Simulation summary

Formula & Case & Theory & Remark & Result \\
\hline
amorphous phase of In-Ga-Zn-O with 1:3:2 cation stoichiometry & O atom (bonded to 2 Ga and 1 Zn; 3.02 Å from the defect) at an O vacancy holding two H (charge +2; as one H on metal and a hydroxyl; the missing O was bonded to 1 Ga and 3 Zn; nearest metals Ga at 1.7 Å, Zn at 2.1 Å, Zn at 2.2 Å, Zn at 2.7 Å and Ga at 3.0 Å) & LAK on r2SCAN geometries & such values missed their lab check; a learned potential made the glass; includes a lasting rearrangement of the glass & ¹⁷O quadrupolar coupling constant C_Q 5.39 MHz \\
a-InGaZnO$_{4}$ (low density, 5.24 g/cc) & O atom (bonded to 1 In and 2 Zn; to 2 In and 2 Zn without the defect; 3.22 Å from the defect) at an O vacancy (charge 0; the missing O was bonded to 3 In and 1 Zn; nearest metals In at 1.5 Å, In at 2.0 Å, Zn at 2.8 Å, In at 2.8 Å and In at 3.3 Å) & LAK on r2SCAN geometries & such values missed their lab check; a learned potential made the glass & ¹⁷O quadrupolar coupling constant C_Q 4.25 MHz \\
amorphous Ga$_{2}$O$_{3}$ (a-Ga$_{2}$O$_{3}$) & O atom (bonded to 3 Ga; 2.55 Å from the defect) (the lower in coupling of 2 such) at an O vacancy holding one H (charge -1; as H on metal; the missing O was bonded to 3 Ga; nearest metals Ga at 1.6 Å, Ga at 1.9 Å, Ga at 2.4 Å, Ga at 3.2 Å and Ga at 3.5 Å) & HSE06 on r2SCAN geometries & such values missed their lab check; a learned potential made the glass; metals trap two of the electrons, and in HSE06 such forms are almost never as stable as charge +1 & ¹⁷O quadrupolar coupling constant C_Q 6.09 MHz \\
amorphous ternary oxide containing indium and zinc in a mole ratio of 1 to 1 & O atom (bonded to 4 In; 2.72 Å from the defect) at an O vacancy (charge +2; the missing O was bonded to 4 In; nearest metals In at 2.3 Å, In at 2.3 Å, In at 2.3 Å, In at 2.5 Å and In at 3.3 Å) & LAK on r2SCAN geometries & such values missed their lab check; a learned potential made the glass; the structure isn't a minimum in HSE06; includes a lasting rearrangement of the glass & ¹⁷O quadrupolar coupling constant C_Q 3.09 MHz \\
amorphous phase of In-Ga-Zn-O with 2:1:1 cation stoichiometry & O atom (bonded to 2 In, 1 Ga and 1 Zn; 3.59 Å from the defect) at an O vacancy holding two H (charge 0; as two H on metals; the missing O was bonded to 3 In and 1 Zn; nearest metals In at 2.0 Å, In at 2.2 Å, In at 2.3 Å, Zn at 3.1 Å and Ga at 3.6 Å) & LAK on r2SCAN geometries & such values missed their lab check; a learned potential made the glass & ¹⁷O quadrupolar coupling constant C_Q -1.14 MHz \\
amorphous ternary oxide containing indium and gallium in a mole ratio of 2 to 1 & O atom (bonded to 2 In and 1 Ga at 1.81 to 2.12 Å), pristine structure from quench run 1 & r2SCAN with semicore states & such values missed their lab check; a learned potential made the glass & ¹⁷O quadrupolar coupling constant C_Q 5.39 MHz \\
amorphous In-Ga-Zn oxide (In:Ga:Zn = 3:1:2) & O atom (bonded to 2 In, 1 Ga and 1 Zn; 2.79 Å from the defect) at interstitial H (charge -1; as H on metal; nearest metals In at 1.8 Å, In at 2.1 Å, Zn at 2.6 Å, Ga at 3.1 Å and In at 3.2 Å) & DFT (r2SCAN) & such values missed their lab check; a learned potential made the glass; usually not the lowest form at this charge & ¹⁷O quadrupolar coupling constant C_Q -2.17 MHz; asymmetry parameter of the nuclear quadrupole interaction 0.33 \\
amorphous In-Zn oxide (In:Zn = 1:3) & O atom (bonded to 2 In and 2 Zn at 1.98 to 2.30 Å), defect-free, quenched sample 3 & LAK on r2SCAN geometries & such values missed their lab check; a learned potential made the glass & ¹⁷O quadrupolar coupling constant C_Q -2.70 MHz \\
amorphous phase of In-Ga-Zn-O with 4:2:3 cation stoichiometry & O atom (bonded to 2 In and 1 Zn; to 1 In, 1 Ga and 1 Zn without the defect; 2.52 Å from the defect) at an O vacancy holding one H (charge -1; as H on metal; the missing O was bonded to 1 In, 1 Ga and 1 Zn; nearest metals Zn at 1.8 Å, In at 1.8 Å, In at 2.8 Å, In at 2.9 Å and Ga at 3.1 Å) & DFT (r2SCAN) & such values missed their lab check; a learned potential made the glass; metals trap two of the electrons, and in HSE06 such forms are almost never as stable as charge +1 & ¹⁷O quadrupolar coupling constant C_Q 1.79 MHz; asymmetry parameter of the nuclear quadrupole interaction 0.21 \\
amorphous phase of In-Ga-Zn-O with 4:1:1 cation stoichiometry & O atom (bonded to 2 In, 1 Ga and 1 Zn; 3.92 Å from the defect) at interstitial H (charge +1; as a hydroxyl; nearest metals Zn at 2.4 Å, In at 2.5 Å, In at 2.6 Å, In at 2.7 Å and In at 2.7 Å) & DFT (r2SCAN) & such values missed their lab check; a learned potential made the glass & ¹⁷O quadrupolar coupling constant C_Q 1.85 MHz; asymmetry parameter of the nuclear quadrupole interaction 0.58 \\
amorphous ternary oxide containing indium and gallium in a mole ratio of 1 to 1 & O atom (bonded to 3 In and 1 Ga; 3.13 Å from the defect) at an O vacancy holding one H (charge +1; as H on metal; the missing O was bonded to 3 In; nearest metals In at 2.0 Å, In at 2.2 Å, In at 2.5 Å, Ga at 3.4 Å and In at 3.4 Å) & HSE06 on r2SCAN geometries & such values missed their lab check; a learned potential made the glass & ¹⁷O quadrupolar coupling constant C_Q -2.48 MHz \\
amorphous ternary oxide containing gallium and zinc in a mole ratio of 2 to 1 & O atom (bonded to 3 Ga; 3.30 Å from the defect) at interstitial H (charge +1; as a hydroxyl; nearest metals Zn at 2.2 Å, Zn at 2.4 Å, Zn at 2.5 Å, Ga at 2.7 Å and Zn at 2.9 Å) & LAK on r2SCAN geometries & such values missed their lab check; a learned potential made the glass & ¹⁷O quadrupolar coupling constant C_Q 3.52 MHz \\